Simulation summary

[optB88-vdW//r2SCAN+rVV10] bare TiN(100), reaction [C6H6N]* + Mo(NtBu)2(NMe2)2 → NMe2* + [C6H6N]Mo(NtBu)2(NMe2) (Mo(NtBu)2(NMe2)2 = bis(tert-butylimido)bis(dimethylamido)molybdenum) at a full inhibitor layer of aniline (bound by aniline → C6H6N* + ½ H2; 4.5 per nm²), 1.78 nm² cell (remark: not checked against measurements; from a constrained structure, not a true saddle): transition-state energy relative to the separated reactants = 5.15 eV
[r2SCAN+rVV10] bare (111) face of copper, reaction Ru(tmm)(CO)3 → Ru(tmm)(CO)2* + CO* (Ru(tmm)(CO)3 = tricarbonyl(trimethylenemethane)ruthenium) at a full inhibitor layer of 1-octanethiol (bound by OctSH → C8H17S* + ½ H2; 6.1 per nm²), 1.48 nm² cell (remark: not checked against measurements; a surface atom is drawn up, over an unknown barrier; an inhibitor lifts off the surface, over an unknown barrier; from a constrained structure, not a true saddle; includes a rearrangement of the surface; the inhibitors move aside, over an unknown barrier): transition-state energy relative to the separated reactants = 5.36 eV, E_TS − E_IS, with the adsorbed state as initial state (IS) = 5.67 eV, change in transition-state energy due to the inhibitor (inhibited − uninhibited, most favorable site on each) = 6.11 eV
[rev-vdW-DF2//r2SCAN+rVV10] amorphous Ta2O5 with 4.7×10¹⁴ OH/cm², reaction [C2H5O]* + Hf(NMe2)4 → NMe2* + [C2H5O]Hf(NMe2)3 (Hf(NMe2)4 = tetrakis(dimethylamido)hafnium) at a full inhibitor layer of ethanol (bound by EtOH + OH* → C2H5O* + H2O; 4.7 per nm²), 1.27 nm² cell (remark: not checked against measurements; from a constrained structure, not a true saddle; one patch of a glass that a learned potential made; the products lie above the transition state; the slab has a lower form): transition-state energy relative to the separated reactants = -0.15 eV
[r2SCAN+rVV10] methylated amorphous SiO2 (a model of SiOCH), with 2.8 Si-CH3 and 1.4 OH per nm², reaction O-H* + Ru(tmm)(CO)3 → O-Ru(CO)3(tmm·H)* (Ru(tmm)(CO)3 = tricarbonyl(trimethylenemethane)ruthenium) at a full inhibitor layer of butyl(dimethylamino)dimethylsilane (bound by SiMe2(nBu)(NMe2) + H* → SiC6H15* + C2H7N; 0.7 per nm²), 1.45 nm² cell (remark: not checked against measurements; a higher saddle may lie on the way; an unconfirmed saddle; one patch of a glass that a learned potential made; the slab may have a lower form): transition-state energy relative to the separated reactants = 0.98 eV, E_TS − E_IS, with the adsorbed state as initial state (IS) = 1.62 eV, change in transition-state energy due to the inhibitor (inhibited − uninhibited, most favorable site on each) = 0.52 eV
[optB88-vdW//r2SCAN+rVV10] non-crystalline Si3N4 with 4.3 surface NH2 and 4.3 surface NH per square nanometer, reaction N-H* + Hf(NO3)4 → N-Hf(NO3)3* + HNO3 at a full inhibitor layer of acetylacetone (enol) (bound by Hacac + NH2* → C5H7O2* + NH3; 3.4 per nm²), 1.16 nm² cell (remark: not checked against measurements; from a constrained structure, not a true saddle; its edge-sharing tetrahedra may be unusually reactive; one patch of a glass that a learned potential made; the slab has a lower form): transition-state energy relative to the separated reactants = 3.57 eV, E_TS − E_IS, with the adsorbed state as initial state (IS) = 5.26 eV, change in transition-state energy due to the inhibitor (inhibited − uninhibited, most favorable site on each) = 4.38 eV
[optB88-vdW//r2SCAN+rVV10] amorphous Al2O3 with 7.2×10¹⁴ OH/cm², reaction O-H* + AlMe2(OiPr) → O-AlMe2* + iPrOH (AlMe2(OiPr) = isopropoxodimethylaluminium) at a full inhibitor layer of (dimethylamino)trimethylsilane (bound by SiMe3(NMe2) + H* → SiC3H9* + C2H7N; 2.7 per nm²), 1.11 nm² cell (remark: not checked against measurements; one patch of a glass that a learned potential made; the slab has a lower form; the top may be a constrained point on the way into the layer): transition-state energy relative to the separated reactants = -0.46 eV, change in transition-state energy due to the inhibitor (inhibited − uninhibited, most favorable site on each) = 1.95 eV
[r2SCAN+rVV10] bare (110) face of molybdenum, reaction MoO2Cl2 → MoO2Cl2* (between the inhibitors) at a full inhibitor layer of trimethoxy(propyl)silane (bound by Si(nPr)(OMe)3 → SiC5H13O2* + CH2O* + ½ H2; 2.0 per nm²), 1.54 nm² cell (remark: not checked against measurements; the top may be a constrained point on the way into the layer): transition-state energy relative to the separated reactants = -1.06 eV
[rev-vdW-DF2//r2SCAN+rVV10] amorphous HfO2 with 6.7×10¹⁴ OH/cm², reaction [C5H7O2]* + HfCp2Cl2 → Cl* + [C5H7O2]Hf(C5H5)2Cl* (HfCp2Cl2 = dichlorobis(cyclopentadienyl)hafnium) at a full inhibitor layer of acetylacetone (enol) (bound by Hacac + OH* → C5H7O2* + H2O; 3.3 per nm²), less one molecule per cell,, 1.19 nm² cell (remark: not checked against measurements; one patch of a glass that a learned potential made): transition-state energy relative to the separated reactants = 0.61 eV, E_TS − E_IS, with the adsorbed state as initial state (IS) = 1.20 eV, final-state energy with products adsorbed, relative to reactants at infinite separation = 0.15 eV
[r2SCAN+rVV10] organosilicate glass (SiCOH) with CH2 as a quarter of its bridges (modelled as Si32C16O48H32), reaction Si-O + H2O → Si-OH + H-O of one molecule with one Si-O bond, at one 1.64 Å bond picked as typical, with the attacked Si bonded to 2 O and 2 C, and the leaving O to 2 Si at an angle of 131° to the bond (remark: barely checked against measurements; the glass is a bond-switching model; probably about 0.2 eV too low, to judge by coupled cluster on molecules; the highest of 2 saddles): reaction barrier measured from the free molecule and the empty glass = 1.36 eV, activation energy E_a from the lowest-energy pre-reaction state at the bond = 1.95 eV
[optB88-vdW//r2SCAN+rVV10] bare (0001) face of ruthenium, reaction [CH3S]* + HfCp(NMe2)3 → NMe2* + [CH3S]Hf(C5H5)(NMe2)2 (HfCp(NMe2)3 = (cyclopentadienyl)tris(dimethylamido)hafnium) at a full inhibitor layer of methanethiol (bound by MeSH → CH3S* + ½ H2; 6.3 per nm²), less one molecule per cell,, 1.57 nm² cell (remark: not checked against measurements; an unconfirmed saddle): transition-state energy relative to the separated reactants = 1.62 eV, E_TS − E_IS, with the adsorbed state as initial state (IS) = 2.50 eV
[r2SCAN+rVV10] bare (110) face of tungsten, reaction SiH3(NSi2H6) → SiH2(NSi2H6)* + H* at a full inhibitor layer of aniline (bound by aniline → C6H6N* + ½ H2; 2.0 per nm²), 1.48 nm² cell (remark: not checked against measurements; from a constrained structure, not a true saddle): transition-state energy relative to the separated reactants = -3.98 eV, change in transition-state energy due to the inhibitor (inhibited − uninhibited, most favorable site on each) = 2.94 eV
[rev-vdW-DF2//r2SCAN+rVV10] hydroxylated m-ZrO2(-111) with 4.5 bridging OH/nm², reaction O-H* + HfCpCl3 → O-HfCl3* + CpH (HfCpCl3 = trichloro(cyclopentadienyl)hafnium), 1.33 nm² cell (remark: r2SCAN+rVV10 missed its lab check on barriers; a higher saddle may lie on the way): transition-state energy relative to the separated reactants = -1.48 eV
[HSE06-D3(BJ)//r2SCAN+rVV10] amorphous TiO2 with 4.1×10¹⁴ OH/cm², reaction O-[C3H9Si]* + MoO2Cl2 → O-MoOCl2(O[C3H9Si])* at a full inhibitor layer of (dimethylamino)trimethylsilane (bound by SiMe3(NMe2) + H* → SiC3H9* + C2H7N; 3.4 per nm²), 1.46 nm² cell (remark: not checked against measurements; one patch of a glass that a learned potential made): transition-state energy relative to the separated reactants = 0.72 eV, E_TS − E_IS, with the adsorbed state as initial state (IS) = 1.34 eV, final-state energy with products adsorbed, relative to reactants at infinite separation = -0.64 eV
[r2SCAN+rVV10] Hf2Si2O5N2 with an amorphous structure, reaction Hf-N + H2O → Hf-OH + H-N of one molecule with one Hf-N bond, at one 2.12 Å bond picked as typical, with the attacked Hf bonded to 3 O and 2 N, and the leaving N to 1 Si and 2 Hf at angles of 99° and 135° to the bond (remark: barely checked against measurements; a learned potential made the glass; probably about 0.2 eV too low, to judge by coupled cluster on molecules; the search is unsure in glasses with a metal; the attacked bond doesn't fully break): reaction barrier measured from the free molecule and the empty glass = 0.63 eV, activation energy E_a from the lowest-energy pre-reaction state at the bond = 0.43 eV